DFT results

Formula & Symmetry & Functional & Formation energy [eV atom⁻¹] \\
\hline
MoZrHfSe$_6$ & R3, rhombohedral & rev-vdW-DF2 & -1.0 \\